{"formula": "bare Ru(0001) surface", "case": "(ethylcyclopentadienyl)(pyrrolyl)ruthenium adsorbed on a full inhibitor layer of (dimethylamino)trimethylsilane (bound by SiMe3(NMe2) → SiC5H14N* + ½ H2; 1.9 per nm²), A = 1.57 nm² per cell", "xc": "transition-state theory on optB88-vdW//r2SCAN+rVV10", "remark": "not checked against measurements; with estimated vibrations", "molecular desorption activation energy from the local Arrhenius slope at 250 °C [eV]": 0.72, "log10[k_des,mol (s⁻¹)] at 150 °C": 9.4, "log10[k_des,mol (s⁻¹)] at 250 °C": 11.0, "log10[k_des,mol (s⁻¹)] at 350 °C": 12.1}
{"formula": "zinc indium gallium oxide ZnInGaO4", "sg": "R3m, #160", "case": "As-for-Ga substitution, Δμi = 0 for all elements, relative to the elemental phases", "xc": "rev-vdW-DF2 with HSE06 band edges", "remark": "not checked against measurements", "formation energy for EF in the middle of the band gap [eV]": 1.75, "most stable charge state with the Fermi level at midgap [e]": 2}
{"formula": "Hf(OiPr)4 adsorbed on amorphous SiO2 with 4.1 F per nm²", "case": "non-dissociative adsorption, θ = 0.69 nm⁻²", "xc": "RPBE-D3//r2SCAN+rVV10", "remark": "not checked against measurements; one small patch, and a learned potential made the glass; counts from the monomer, though the vapour can be largely dimers; the surface is metastable, as it has a lower form", "ΔE_ads (negative means binding) [eV]": -0.97}
{"formula": "clean Si(001)-2×1", "case": "reaction AsH2C(CH3)3(g) → AsHC(CH3)3* + H* (dissociative adsorption) at facing atoms of two dimer rows (bare Si and bare Si), 2.36 nm² cell", "xc": "RPBE//r2SCAN+rVV10", "remark": "not checked against measurements", "initial-state adsorption energy ΔE_ads (negative if energetically favourable) [eV]": -0.57}
{"formula": "adsorbed Rh(CF3C(O)CC(CF3)O)(CO)2 on the (211) surface of rhodium", "xc": "rev-vdW-DF2", "net atoms-in-molecules (AIM) charge of the adsorbate [e]": -0.86, "work function change upon adsorption at one adsorbate per 1.78 nm² [eV]": 0.64, "top harmonic vibrational frequency of the adsorbed species [cm-1]": 1833}
{"formula": "monoclinic HfO2", "case": "O vacancy next to a Si-for-Hf substitution, charge +1, spin 1/2, on the O site with 3 Hf at a mean 2.08 Å, about C1 symmetry, nucleus: O with 1 Si at 1.72 Å and 3 Hf at 2.23 to 2.58 Å, 3.86 Å from the atom with the most spin", "xc": "r2SCAN on HSE06 geometries", "remark": "this charge is never the stable one", "electric quadrupole interaction constant eQV_zz/h of O-17 [MHz]": -3.88, "N↑ − N↓ in the atom's Voronoi cell [electrons]": 0.070}
{"formula": "amorphous Al2O3 with 7.2 OH per nm²", "case": "tetrakis(dimethylamido)molybdenum adsorbed on a full inhibitor layer of aniline (bound by aniline + OH* → C6H6N* + H2O; 4.5 per nm²), less one molecule per cell,, 1.11 nm² cell", "xc": "transition-state theory on optB88-vdW//r2SCAN+rVV10", "remark": "not checked against measurements; one patch of a glass that a learned potential made; the slab has a lower form; with estimated vibrations", "log10[k_des,mol (s⁻¹)] at 150 °C": 8.8, "log10[k_des,mol (s⁻¹)] at 250 °C": 10.7, "log10[k_des,mol (s⁻¹)] at 350 °C": 12.0}
{"formula": "Fe adatom on a free-standing 1H-MoTe2 monolayer containing a single top-layer Te vacancy", "xc": "HSE06+rVV10 on r2SCAN+rVV10 geometries", "remark": "the same calculation in r2SCAN+rVV10 missed its lab check", "maximum binding energy over all sites, relative to the free atom (positive = bound) [eV]": 3.91, "transition-state energy for penetration relative to the free atom [eV]": -1.06, "energy at the global minimum site vs. adatom on the pristine sheet [eV]": -2.78, "energy relative to an adatom on the pristine sheet at the transition state for passing through [eV]": 0.06}